Simulation summary

gas-phase dissociative electron attachment e⁻ + ZrCpCl2 → ZrCpCl⁻ + Cl by B2GP-PLYP-D3(BJ)//ωB97X-D3(BJ) (remark: not checked against measurements; a ground state's spin is unsure) => thermochemical threshold energy at 0 K 4.45 eV
the gas-phase dissociative ionization e⁻ + ZrF4(thf) → ZrF4⁺ + THF + 2 e⁻, thf: tetrahydrofuran by ωB97M-V//ωB97X-D3(BJ) (remark: not checked against measurements) => thermochemical threshold energy at 0 K 14.81 eV
gas-phase dissociative ionization e⁻ + CoCp(CO) → CoCp + CO⁺ + 2 e⁻ by PBE0-D3(BJ)//ωB97X-D3(BJ) (remark: not checked against measurements) => thermochemical threshold energy at 0 K 16.07 eV
dissociative electron attachment to gas-phase Al(NCO) giving NCO⁻ and Al by r2SCAN-D4//ωB97X-D3(BJ) (remark: not checked against measurements) => thermochemical threshold energy at 0 K 1.79 eV